{"compound": "In8 Sn1", "space_group": "No. 139", "system": "(110) face, 20.4 Å slab", "method": "GGA-PBEsol", "remark": "doubtful", "density of states within about 0.2 eV of the Fermi energy [states/eV per atom]": 0.456}
{"compound": "Ba2 In4 Ir1 Pd1", "space_group": "No. 38", "system": "(010) face, 9.0 Å slab", "method": "HSE", "density of states within about 0.2 eV of the Fermi energy [states/eV per atom]": 0.405}
{"compound": "Sc5Pd4Zn", "space_group": "P4/mmm", "system": "(110) surface, 6.9 Å film", "method": "r²SCAN+rVV10", "density of states within about 0.2 eV of the Fermi energy [states/eV per atom]": 0.772}
{"compound": "rubidium superoxide (RbO2)", "space_group": "No. 15", "method": "DFT-LDA", "density of states within about 0.2 eV of the Fermi energy [states/eV per atom]": 1.648}
{"compound": "Bi1 Cu3 Sn2", "space_group": "No. 194", "system": "(10-10) face, 7.3 Å slab", "method": "HISS", "density of states within about 0.2 eV of the Fermi energy [states/eV per atom]": 0.339}
{"compound": "Ca1 Sn1 Zn1", "system": "film with its surfaces parallel to the (001) planes, around 8 Å in thickness, indices relative to the ordered structure's axes, outermost Ca exchanged for La", "method": "GGA-PBEsol", "density of states within about 0.2 eV of the Fermi energy [states/eV per atom]": 0.310}
{"compound": "Sn2Si3C4Ge", "space_group": "Imm2", "system": "(010) surface, 5.1 Å film", "method": "HSE", "density of states within about 0.2 eV of the Fermi energy [states/eV per atom]": 0.334}
{"compound": "Ca2 Ge3 Pd6", "space_group": "No. 189", "system": "(10-10) face, 12.6 Å slab", "method": "WC", "density of states within about 0.2 eV of the Fermi energy [states/eV per atom]": 0.459}
{"compound": "Ag2 La2 O5", "space_group": "No. 12", "system": "(100) face, 6.1 Å slab", "method": "AM05", "density of states within about 0.2 eV of the Fermi energy [states/eV per atom]": 0.331}
{"compound": "SnSe2", "space_group": "R-3m", "system": "sheet, 5 layers", "method": "rVV10", "density of states within about 0.2 eV of the Fermi energy [states/eV per atom]": 0.256}
{"compound": "Co1 Ni1 Si1", "space_group": "No. 62", "system": "(110) face, 5.9 Å slab", "method": "vdW-DF-cx", "density of states within about 0.2 eV of the Fermi energy [states/eV per atom]": 1.045, "spin polarisation near the Fermi level [%]": -40.47, "max. atomic spin moment ms [Bohr magnetons]": 1.145}
{"compound": "Ta3WMo2", "space_group": "P4/mmm", "system": "(101) surface, 6.1 Å film", "method": "r²SCAN", "density of states within about 0.2 eV of the Fermi energy [states/eV per atom]": 0.781}
{"compound": "Co2 Ge2 Zr1", "space_group": "No. 139", "method": "HISS+SOC", "density of states within about 0.2 eV of the Fermi energy [states/eV per atom]": 0.315}
{"compound": "Al3 Ga3 Y2", "space_group": "No. 166", "system": "(10-11) face, 10.4 Å slab", "method": "MS0", "density of states within about 0.2 eV of the Fermi energy [states/eV per atom]": 0.416}
{"compound": "In2 Mg1 Rh3", "space_group": "No. 123", "system": "(110) face, 4.5 Å slab", "method": "TM", "density of states within about 0.2 eV of the Fermi energy [states/eV per atom]": 0.804}
{"compound": "Hf3 Zn2", "space_group": "No. 123", "system": "(101) face, 12.7 Å slab", "method": "GGA-PBEsol", "density of states within about 0.2 eV of the Fermi energy [states/eV per atom]": 0.844}
{"compound": "Pd8 Rh1", "space_group": "No. 139", "method": "r²SCAN", "density of states within about 0.2 eV of the Fermi energy [states/eV per atom]": 2.064}
{"compound": "C1 Hf2 N1", "space_group": "No. 141", "system": "(101) face, 8.1 Å slab", "method": "rev-vdW-DF2", "density of states within about 0.2 eV of the Fermi energy [states/eV per atom]": 0.199}
{"compound": "Cr1 Ti5", "space_group": "No. 65", "method": "GGA-PBEsol", "density of states within about 0.2 eV of the Fermi energy [states/eV per atom]": 1.298}
{"compound": "Mo6 Ta1", "space_group": "No. 139", "system": "(100) face, 4.7 Å slab", "method": "r²SCAN", "density of states within about 0.2 eV of the Fermi energy [states/eV per atom]": 0.964}
{"compound": "Heusler ErCu2In", "method": "GGA-PBEsol", "density of states within about 0.2 eV of the Fermi energy [states/eV per atom]": 2.020, "average Fermi velocity [10⁵ m/s]": 1.480, "spin polarisation near the Fermi level [%]": -78.90, "max. atomic spin moment ms [Bohr magnetons]": 2.606}
{"compound": "CuClI", "space_group": "P-1", "system": "(100) surface, 8.1 Å film", "method": "HSE", "density of states within about 0.2 eV of the Fermi energy [states/eV per atom]": 0.723}
{"compound": "GdP", "system": "(001) film, about 8 Å thick", "method": "WC", "density of states within about 0.2 eV of the Fermi energy [states/eV per atom]": 0.089, "spin polarisation near the Fermi level [%]": 63.36, "max. atomic spin moment ms [Bohr magnetons]": 6.958}
{"compound": "Ba4 P1 Sn1", "space_group": "No. 123", "system": "(101) face, 9.1 Å slab", "method": "r²SCAN+SOC", "density of states within about 0.2 eV of the Fermi energy [states/eV per atom]": 0.491}